Computed values

Si(100)(2×1) with H–Si–Si–H dimers after replacement of H by Br to a coverage of 3.4 × 10¹⁴ atoms/cm², recoil ejection of SiBr from the surface, kick along the outward normal to the group SiBr as a whole, which has 3 Si-Si bonds to the surface and whose Si lies 2.07 Å below the highest atom, 1.18 nm² cell at 0 K, one trajectory after a recoil of 19.03 eV; r²SCAN molecular dynamics; net spin moment inside the atomic spheres of the SiBr at 9.03 fs: 0.00 μ_B; net spin moment inside the atomic spheres of the SiBr at 18.41 fs: 0.00 μ_B; net spin moment inside the atomic spheres of the SiBr at 28.05 fs: 0.00 μ_B; net spin moment inside the atomic spheres of the SiBr at 38.02 fs: 0.27 μ_B; net spin moment inside the atomic spheres of the SiBr at 50.13 fs: 0.00 μ_B; net spin moment inside the atomic spheres of the SiBr at 60.99 fs: 0.00 μ_B